Simulation summary

When BaSrAlNbO6 (F-43m) is calculated with r²SCAN (remark: doubtful: two programs disagree under PBEsol), the average lattice thermal conductivity at 300 K is 7.644 W/mK and the direction-averaged lattice contribution to the thermal conductivity at 300 K with every element isotopically pure is 7.664 W/mK.
We ran HSE on HfSeH2 (R3m) and found that its calculated bandgap is 1.11 eV.